First-principles data

crystal	system	functional	remark	I$_{IR}$ per cell (in-plane, x + y) [km/mol]
α-cristobalite SiO$_{2}$(101) surface with 4.9 single silanol groups per nm²	band of the bend of OH bonded to Si (the higher in wavenumber of 2 such; one mode per cell) at the reacting site before the step O-Ru(C5H5)* + H2O → O-Ru(OH)* + CpH (earlier: RuCp2 binds at O-H and loses Cp as CpH), 1.6 nm² cell	DFT-PBEsol	not checked against measurements; rough, from few k-points	98